| Crystal | Space group | System | Functional | Mean radial displacement of the defect's first coordination shell (positive outward) [Å] | Maximum displacement of a host atom from its unrelaxed position [Å] |
|---|---|---|---|---|---|
| MnCu2Ga | P4/mmm | neutral Mn-on-Cu antisite, 32-atom cell | r2SCAN meta-GGA | 0.023 | 0.062 |